First-principles data

hexagonal Zr$_3$NiLi$_2$Al$_3$ [P$\bar{6}$2m, #189] / DFT-r2SCAN / calculated band gap 0.00 eV
orthorhombic SrAu$_2$SnS$_4$ [I222, #23] / SevenNet-l3i5 (machine-learned potential) / formation energy -0.69 eV/atom
rhombohedral B$_6$Sb [R$\bar{3}$m, #166] / DFT-r2SCAN (remark: doubtful: it includes the strain energy of another functional's geometry) / formation energy 0.00 eV/atom
tetragonal HfNi$_2$Si$_2$ [I4/mmm, #139] / mBEEF / density of states within about 0.4 eV of the Fermi level 0.529 states/eV per atom
tetragonal Ca$_8$Bi$_5$S [I$\bar{4}$, #82], lead on the bismuth site ($\mathrm{Pb_{Bi}}$) (site 1 of 2), sublattice concentration 1/10 / DFT-HSE06 (remark: doubtful: it includes the strain energy of another functional's geometry) / substitution energy 1.22 eV
monoclinic Ta$_2$NbMo$_8$ [C2/m, #12] / DFT-r2SCAN / density of states within about 0.4 eV of the Fermi level 0.498 states/eV per atom
orthorhombic TaNb$_2$Mo$_3$ (010) surface [Amm2, #38], 4.8 Å thin film / r2SCAN+SOC (remark: doubtful: it includes the strain energy of another functional's geometry) / surface energy 3.11 J/m2
tetragonal NbAu$_8$ [I4/mmm, #139] / DFT-PBEsol / density of states within about 0.4 eV of the Fermi level 0.671 states/eV per atom
monoclinic ordered Sn$_{0.25}$Ge$_{0.75}$O$_2$ [C2, #5] / HISS / calculated widest gap near the Fermi level 6.125 eV / calculated gap between filled and empty levels 6.125 eV
tetragonal La$_2$AsTe [P4/mmm, #123] / OFR2 / density of states within about 0.4 eV of the Fermi level 0.479 states/eV per atom
monoclinic HfPtS$_3$Se [Pm, #6], atomically thin sheet, 2 layers thick / DFT (LDA) / mean electron effective mass 0.44 m_e
monoclinic ZrPtSSe$_3$ [Pm, #6], atomically thin sheet, 3 layers thick / DFT (LDA) (remark: doubtful) / electron affinity 5.11 eV
orthorhombic Nb$_{11}$Mo (010) surface [Cmmm, #65], 6.9 Å thin film / HSE03 / calculated band gap 0.00 eV
monoclinic In$_2$Se$_5$ [C2/m, #12] / r2SCAN+D3(BJ) / mean distance from Se to its 3 nearest neighbours 2.656 Å
hexagonal Ti$_5$Si$_3$ [P6$_3$/mcm, #193], tin on the silicon site ($\mathrm{Sn_{Si}}$), sublattice concentration 1/12 / DFT-PBEsol / density of states within about 0.4 eV of the Fermi level 0.722 states/eV per atom
tetragonal Sc$_2$Zn$_2$Sn (100) surface [P4/mbm, #127], 10.2 Å thin film / DFT (LDA) / density of states within about 0.2 eV of the Fermi level 0.748 states/eV per atom